Simulation summary

Q: What does DFT (PBE) give for a thin (100)-oriented layer of Hf<sub>2</sub>Pd (thickness of about 8 Å, with substitution of the outermost Pd by Au)?
A: The DOS within ~0.2 eV of E<sub>F</sub> is 0.894 states/eV per atom.

Q: What does revPBE give for the rock-salt yttrium monobismuthide(001) surface [Fm-3m] (film 6.3 angstroms in thickness) (remark: doubtful)?
A: The DOS within ~0.2 eV of E<sub>F</sub> is 0.113 states/eV per atom.